N2 adsorbed on the Pt (111) facet was studied in optB88-vdW//rev-vdW-DF2 (remark: the same calculation in rev-vdW-DF2 missed its lab check on binding energies), where its harmonic free energy of adsorption at 10 Pa (200 °C) equals 0.81 eV, its harmonic free energy of adsorption at 10 Pa (300 °C) equals 1.02 eV and its harmonic free energy of adsorption at 10 Pa (400 °C) equals 1.24 eV. Within DD-PBE0 on HSE06 geometries, Sn on Si's site next to interstitial F in diamond cubic Si in Fd-3m (charge 0, spin 1/2, about Cs symmetry, nucleus: Si with 4 Si at 2.33 to 2.36 Å, 5.42 Å from the atom with the most spin, mean of 2 alike) (remark: this charge is never the stable one; probably depends on the cell's size; the isotropic part lacks core polarization) is found to have an isotropic ²⁹Si hyperfine coupling a of -35.5 MHz and an axial ²⁹Si hyperfine coupling b (A∥ = a + 2b) of -1.58 MHz. gaseous MoF4 (10 Pa in 100 Pa of N2) was studied in unimolecular rate theory on ωB97M-V//PBE0-D3(BJ) (remark: this method missed its lab check on main-group rates), where its log10 of an upper bound on the total one-step unimolecular decomposition rate in s⁻¹ (100 °C) equals -44.2, its log10 of an upper bound on the total one-step unimolecular decomposition rate in s⁻¹ (200 °C) equals -31.4, its log10 of an upper bound on the total one-step unimolecular decomposition rate in s⁻¹ (300 °C) equals -23.2 and its log10 of an upper bound on the total one-step unimolecular decomposition rate in s⁻¹ (400 °C) equals -17.6. Within r2SCAN meta-GGA, interstitial H paired with W substituting for Cu in Cu in Fm-3m (108-site supercell, 4.04 Å apart, sharing 1 host neighbour, H beside 6 Cu) is found to have a change in the relaxation volume on pairing of 0.2 Å³, a largest displacement of a host atom of 0.05 Å, a Bader charge of W of 0.55 e, a shortest W-Cu distance of 2.56 Å, a displacement of W off the lattice site of 0.02 Å and a Bader charge of H of -0.29 e.